Computed values

When C_In in bixbyite indium oxide (In site of point symmetry C2, +1 charge state, C displaced on relaxation to an interstitial-like position next to the vacated site) is calculated with HSE06 (remark: rough, as an atom is too loosely held to be harmonic), the stretching force constant between C and O (the nearest O among the neighbors of C and of its starting site) is 39.1 eV/Å², the stretching force constant between C and O (the 2nd nearest O among the neighbors of C and of its starting site) is 30.4 eV/Å², the stretching force constant between C and O (the 3rd nearest O among the neighbors of C and of its starting site) is 27.9 eV/Å², the stretching force constant between C and O (the 4th to 5th nearest O among the neighbors of C and of its starting site) is -0.7 eV/Å² and the stretching force constant between C and O (the 6th nearest O among the neighbors of C and of its starting site) is -0.4 eV/Å².